First-principles data

Compound  System  Theory  Remark  Ni Bader charge (ground state) [e]  Bader charge on core-ionised Ni, counting the hole's positive charge [e]
bare NiSi(010), in the setting Pnma, whose b is the shortest axis  surface Ni atom (bonded to 5 Si, and to Mg of the adsorbate; 0.1 Å below the adsorbate-free surface's top heavy atom) beside intact adsorbed MgCp2, coverage 0.89 per nm²  r2SCAN on r2SCAN+rVV10 geometries  the thin slab distorts; the surface is metastable, as it has a lower form; partly dissociated, with a bond stretched by over 18%; at best metastable, as a reacted form is lower  -0.58  -0.20